Calculated properties

| Formula | Space group | Theory | Result |
|---|---|---|---|
| Rb2(H6TeO6)(SO4) | P21/c | DFT (r2SCAN) | nearest neighbours (H–O) 0.99 Å; nearest neighbours (S–O) 1.48 Å; nearest neighbours (Te–O) 1.92 Å; nearest neighbours (Rb–O) 2.91 Å |
| VRhGa2 | No. 123 | DFT (r2SCAN) | resistivity times mean free path along worst axis 21.2 ×10⁻¹⁶ Ω m² |